{"compound": "STe₅Zn₆", "space_group": "P31m", "method": "PBEsol", "mh* (harmonic average over directions) [m₀]": 0.239, "E_mix (ref. ZnTe and ZnS, both P63mc) [meV atom⁻¹]": 18.44}
{"compound": "Bi₂O₇Ti₂", "space_group": "C2/m", "method": "r2SCAN+D3(BJ)", "remark": "doubtful: it relaxed to a cell whose proportions differ from the given one's by over 8%", "mh* (harmonic average over directions) [m₀]": 1.439}
{"compound": "CdMgSeTe", "space_group": "Cc", "method": "LDA", "mh* (harmonic average over directions) [m₀]": 0.263}
{"compound": "BrCoTe", "space_group": "C2/m", "method": "optPBE-vdW", "remark": "doubtful", "mh* (harmonic average over directions) [m₀]": 1.883}
{"compound": "CdHgSTe₃Zn₂", "space_group": "Amm2", "method": "HSE06", "mh* (harmonic average over directions) [m₀]": 0.202, "E_mix (ref. CdHg₃STe₃ and CdZn₃STe₃, both Amm2) [meV atom⁻¹]": 6.660}
{"compound": "CsF₆LiTi", "space_group": "P312", "method": "r²SCAN", "mh* (harmonic average over directions) [m₀]": 2.339}
{"compound": "BaCrNbO₆Sr", "space_group": "F4̄3m", "method": "r2SCAN-L", "remark": "not the ground state; doubtful", "mh* (harmonic average over directions) [m₀]": 2.804}
{"compound": "BeCd₂Mg₃S₃Te₃", "space_group": "Cm", "method": "r²SCAN", "mh* (harmonic average over directions) [m₀]": 0.696, "optical transition energy (median) [eV]": 5.875, "E_mix (ref. Cd₅BeS₃Te₃ and Mg₅BeS₃Te₃, both Cm) [meV atom⁻¹]": 27.72}
{"compound": "AlGaSe₄Tl₂", "space_group": "I4̄2m", "method": "PBEsol+D3", "mh* (harmonic average over directions) [m₀]": 0.468, "shear modulus (VRH average) [GPa]": 19.83, "aggregate Young's modulus Y (VRH) [GPa]": 50.59, "highest zone-center phonon frequency of the computed cell [cm^-1]": 369.9, "ν (Hill average)": 0.276, "polycrystalline longitudinal elastic wave velocity vl [km s⁻¹]": 3.070}
{"compound": "Cd₆S₅Se", "space_group": "Cm", "method": "LDA", "mh* (harmonic average over directions) [m₀]": 0.275}
{"compound": "GaInLi₂S₄", "space_group": "I4̄", "method": "HSE06", "mh* (harmonic average over directions) [m₀]": 0.688}
{"compound": "Cs₄IrOS₃", "space_group": "P1", "method": "HSE06", "remark": "not the ground state; doubtful", "mh* (harmonic average over directions) [m₀]": 3.124}